First-principles data

Co1 Ni3 Sc6 Zn2 in No. 107, (001) plane strained biaxially by +0.8% by GGA-PBEsol => atomic volume 16.1 A^3/atom
Si5 Sn1 in No. 119, under uniaxial strain of +1.2% in the [110] direction by r2SCAN meta-GGA => atomic volume 22.4 A^3/atom